According to rev-vdW-DF2, the elementary step BH3(ad) → BH2(ad) + H(ad) on acac-modified Rh(111) (ligand density 1.9 nm⁻²) (1.57 nm² cell, acac: acetylacetonate) has a d_TS(B-H), breaking bond of 2.01 Å, a transition-state imaginary-mode wavenumber with immobile slab atoms, sign dropped of 220 cm⁻¹, a transition-state net Bader charge of the adsorbate of 0.11 e and a zero-point vibrational energy correction to the forward reaction barrier of -0.06 eV.